compound	space group	system	functional	remark	result
hcp Ag	P6₃/mmc	point defect Pb_{Ag}, substituted fraction x = 1/36	DFT (PBEsol)	-	lattice parameter a 2.880 Å; unit cell dimension c 4.715 Å; mean dopant-site bond length (CN = 12) 2.939 Å; relative variation of the volume per atom 1.288 %
Pd₂NiF₈(1 0 0) surface	C2/m	13.4-Å-thick slab	MACE-MPA-0 (machine-learned potential)	not the ground state	E_surf 0.99 J/m²